Computed values

According to HSE06, NH4TlCl4 (I41/a) has a theoretical least direct gap of 3.72 eV, a theoretical band gap with spin-orbit coupling of 3.71 eV and a theoretical least direct gap with spin-orbit coupling of 3.71 eV. At the r²SCAN level, Sc4Cu2AuZn (R-3m) shows a states at the Fermi level per eV per atom of its element (Sc 3d) of 0.89, a states at the Fermi level per eV per atom of its element (Cu 3d) of 0.12, a states at the Fermi level per eV per atom of its element (Au 5d) of 0.082 and a states at the Fermi level per eV per atom of its element (Zn 3d) of 0.017. At the r²SCAN level, BiCu3S4 (No. 31) shows a mean Bader charge (Bi) of 1.27 e, a mean Bader charge (Cu) of 0.60 e and a mean Bader charge (S) of -0.77 e. According to HSE06, KTl3Cl4 (No. 65) has a theoretical band gap of 3.20 eV. According to r²SCAN, La3Pd4Sb4 (No. 71) has a nearest neighbours (Pd–Sb) of 2.56 Å and a nearest neighbours (La–Pd) of 3.30 Å. At the r2SCAN+rVV10 level, MgHgNpI6 (No. 149) shows a formation energy of -0.95 eV per atom. At the r²SCAN level, Y2Sc2CSb2 (No. 139) shows an interband ε2 (3 eV) of 12 and an interband ε2 (5 eV) of 11. According to r²SCAN, Pr3NiGa10 (No. 47) has an elastic constant (C11) of 174 GPa, an elastic constant (C12) of 38.2 GPa, an elastic constant (C13) of 50.4 GPa, an elastic constant (C22) of 134 GPa, an elastic constant (C23) of 49.5 GPa and an elastic constant (C33) of 182 GPa. According to r²SCAN, WMoCr4 (F-43m) has a unscreened plasma energy of free electrons of 3.50 eV, a lowest plasmon of 10.64 eV, a sunlight absorbed by an opaque piece of 37 %, a daylight through a 10 nm film of 11 % and a mean interband ε2 from 800 to 2500 nm of 49. According to r²SCAN, KBC4N4 (No. 88) has a hole mass (in the ab plane) of 9.3 m_e and a hole mass (along c) of 22 m_e. According to r2SCAN + SOC, Ba3ZnB5O10(PO4) (No. 31) has a valence spin splitting of 0.00 meV and a conduction spin splitting of 0.00 meV. According to r2SCAN+rVV10, Cs4CdBi2 (No. 166) has an electron mass (in the ab plane) of 0.27 m_e and an electron mass (along c) of 0.25 m_e. According to r2SCAN+U+rVV10, Cs3K3MnCl8 (No. 166) has a field gradient Vzz (Cs) of -11.1 ×10²¹ V/m², a field gradient's asymmetry (Cs) of 0.42, a quadrupole coupling size (Cs) of 0.922 MHz, a highest NQR line (Cs) of 0.194 MHz, a field gradient Vzz (K) of 1.70 ×10²¹ V/m² and a field gradient's asymmetry (K) of 0.36. At the r2SCAN+rVV10 shifted to the HSE06 gap level, C7H5N3O (No. 14) shows a refractive index at 589 nm (at 21° from a) of 1.55, a refractive index at 589 nm (along b) of 1.99 and a refractive index at 589 nm (at 22° from c) of 2.25. According to r²SCAN, AlZr6N4 (No. 63) has a permittivity at 633 nm (ε1) of -4.1 and a permittivity at 633 nm (ε2) of 17. At the r²SCAN level, Ca2VIr3 (No. 194) shows a states at the Fermi level per eV per atom of its element (Ca 3d) of 0.19, a states at the Fermi level per eV per atom of its element (V 3d) of 1.31 and a states at the Fermi level per eV per atom of its element (Ir 5d) of 0.46.